Simulation summary

Task: estimate the r2SCAN meta-GGA result for cubic InTi3 (space group Pm-3n).
Answer: crystallographic density Dx 5.94 g/cm^3, energy above the lowest-energy combination of other phases 15 meV atom⁻¹, cohesive energy Ec 4.29 eV per atom and D(EF) 1.12 per eV per atom

Task: estimate the r2SCAN meta-GGA result for trigonal TlTaB2O6 (space group P-3).
Answer: crystallographic density Dx 5.31 g/cm^3, energy above the lowest-energy combination of other phases 80 meV atom⁻¹ and cohesive energy Ec 6.42 eV per atom

Q: What does r2SCAN+U give for monoclinic Ni3LiO6 (space group C2/m)?
A: The crystallographic density Dx is 4.65 g/cm^3 and the energy above the lowest-energy combination of other phases is 60 meV atom⁻¹.

Task: estimate the DFT-LDA result for tetragonal AlGaSb2 (space group P-4m2).
Answer: crystallographic density Dx 5.03 g/cm^3

Task: estimate the r2SCAN meta-GGA result for monoclinic Ni3CaO6 (space group C2/m).
Answer: crystallographic density Dx 4.56 g/cm^3, energy above the lowest-energy combination of other phases -8 meV atom⁻¹ and cohesive energy Ec 4.82 eV per atom

Q: What does r2SCAN+rVV10 give for Nb3SBr7 (space group P3m1)?
A: The crystallographic density Dx is 5.22 g/cm^3, the energy above the lowest-energy combination of other phases is -52 meV atom⁻¹ and the cohesive energy Ec is 4.27 eV per atom.

Task: estimate the r2SCAN+rVV10 result for trigonal K4Cs5As3 (space group P-3m1).
Answer: crystallographic density Dx 3.93 g/cm^3, energy above the lowest-energy combination of other phases 13 meV atom⁻¹ and cohesive energy Ec 1.86 eV per atom

Q: What does r2SCAN meta-GGA give for cubic TiN (space group Pm-3m)?
A: The crystallographic density Dx is 4.41 g/cm^3, the energy above the lowest-energy combination of other phases is 1105 meV atom⁻¹, the cohesive energy Ec is 5.57 eV per atom and the D(EF) is 0.48 per eV per atom.
Measurements on TiN (Fm-3m) find a density of 5.43 g/cm³ (theoretical (fully dense) value). Measurements on TiN (NaCl type, Fm-3m) find a cohesive energy of 6.6 eV per atom.

Task: estimate the r2SCAN meta-GGA result for cubic YbKF3 (space group Pm-3m).
Answer: crystallographic density Dx 4.86 g/cm^3, energy above the lowest-energy combination of other phases 85 meV atom⁻¹ and cohesive energy Ec 4.64 eV per atom

Q: What does r2SCAN meta-GGA give for hexagonal AuUSi (space group P-6m2)?
A: The crystallographic density Dx is 12.04 g/cm^3, the energy above the lowest-energy combination of other phases is -22 meV atom⁻¹, the cohesive energy Ec is 5.01 eV per atom and the D(EF) is 0.75 per eV per atom.

Q: What does r2SCAN+rVV10 give for Rb2CrCl5 (space group I4mm)?
A: The crystallographic density Dx is 2.82 g/cm^3, the energy above the lowest-energy combination of other phases is 74 meV atom⁻¹ and the cohesive energy Ec is 3.43 eV per atom.

Q: What does HSEsol give for rhombohedral La2BrCl2 (space group R3m)?
A: The crystallographic density Dx is 5.01 g/cm^3 and the energy above the lowest-energy combination of other phases is 114 meV atom⁻¹.